According to r2SCAN meta-GGA, SrP$_{2}$ [I4/mmm] (remark: without LO-TO splitting) has a top zone-centre optical mode of 613 cm^-1.